Computed values

GaP, P self-interstitial (P_i), charge state +1, Cs symmetry
functional: HSE06 at r²SCAN's lattice
remark: further local modes may be missing
mean distance from P to 2 P neighbours (for the defect's P, 64-site cell, one k-point): 2.193 Å